Within HSE06, a S dopant on an O site next to a vacant Zn site (S_O–Va_Zn) in wurtzite zinc monoxide (P6_3mc) (charge +1, spin 1/2, about C1 symmetry, nucleus: S with 1 O at 1.63 Å and 2 Zn at 2.42 to 2.69 Å, part of the defect and with the most spin) (remark: the isotropic part lacks core polarization) is found to have an isotropic hyperfine parameter a for ³³S of 101 MHz and an anisotropic ³³S hyperfine parameter b (A∥ = a + 2b) of 51.2 MHz. the reaction SiH2I2* → SiHI2* + H* on Si-terminated PtSi(011) (axes b < a < c) precovered with 3.8 CH3 per nm² (1.58 nm² cell) was studied in harmonic transition-state theory on RPBE//rev-vdW-DF2 (remark: any barrier to entering the layer is left out), where its log₁₀ of the reaction probability per gas-surface collision at 300 °C, without blocking by the layer equals -8.0. the bond-breaking step CO2* → CO* + O* on oxygen-precovered rhodium (211), 7.5 O nm⁻² (1.07 nm² cell) was studied in optB88-vdW//rev-vdW-DF2 (remark: not checked against measurements), where its reaction energy at infinite separation of the adsorbed species equals 0.55 eV. Within r²SCAN, a C substitutional next to an O interstitial (C_Ge–O_i) in diamond-cubic germanium (Fd-3m) (at the measured lattice, charge 0, Cs symmetry, local vibrational mode: the highest of 5, an asymmetric Ge-O-Ge stretch) is found to have a Δω_harm (¹⁶O → ¹⁸O at the defect O) of -44.6 cm^-1. Within transition-state theory on rev-vdW-DF2//r2SCAN+rVV10, the etch step (*Si)2SiBr2 + HF(g) → (*Si)SiBr2F + *SiH (HF breaking the Si-Si back bond; once the site has reacted with 1 Br2) on Br/Si(100)-(2×1) with Br-Si-Si-Br dimers (1.18 nm² cell) (remark: r2SCAN+rVV10 missed its lab check on barriers; includes the strain of a crowded layer; one ligand starts as a bridge to another atom) is found to have a log10 of the forward rate per vacant site (s⁻¹) from the gas at a reactant partial pressure of 1 Torr and 25 °C of -21.8, a log10 of the forward rate per vacant site (s⁻¹) from the gas at a reactant partial pressure of 1 Torr and 250 °C of -11.5, a log10 of the forward rate per vacant site (s⁻¹) from the gas at a reactant partial pressure of 1 Torr and 600 °C of -5.8, a log10(k/s⁻¹) for barrier crossing from the adsorbed state at 25 °C of -15.7 and a log10(k/s⁻¹) for barrier crossing from the adsorbed state at 250 °C of -4.3. a dangling bond of Si3≡C• type near the SiO2 interface with both polar faces of 4H-SiC (model 3) (0.7 Å into the 4H-SiC from interface 2, the C face, (000-1), of 4H-SiC against SiO2, total charge +1, reaction: C-H → bare C + H in a nearby bond) was studied in HISS (remark: one path at one site in one model; the bonds that change differ from those named; the same calculation in HSE06 missed its lab check), where its energy of the initial state relative to the neutral passivated site alone and a hole at the valence edge of 4H-SiC equals 0.05 eV and its energy of the transition state relative to the neutral passivated site alone and a hole at the valence edge of 4H-SiC equals 3.17 eV. An O atom (bonded to 1 In and 2 Ga at 1.83 to 2.14 Å) (the lower in coupling of 2 such) in amorphous oxide with a metal composition of In:Ga:Zn = 1:2:1 (defect-free, quenched sample 6) was studied in LAK on r2SCAN geometries (remark: such values missed their lab check; a learned potential made the glass; the sign means little, as η is near 1), where its ¹⁷O quadrupolar coupling constant C_Q equals -4.36 MHz. Within ωB97M-V//ωB97X-D3(BJ), the reactant complex of the gas-phase oxidative addition Pt(CH3)2(CO) + SiH2Cl2 → Pt(SiH2Cl)(CH3)2Cl(CO) (singlet) (remark: not checked against measurements) is found to have a relative enthalpy at 298 K (vs. separated reactants) of -90.1 kJ mol⁻¹.